compound	space group	case	method	result
GaInTe<sub>2</sub>	I222, No. 23	-	GGA-PBEsol	average volume per atom 28.4 Å³ per atom
thortveitite-type In<sub>2</sub>Si<sub>2</sub>O<sub>7</sub>	-	at 3 GPa	r2SCAN0	computed smallest direct gap 6.114 eV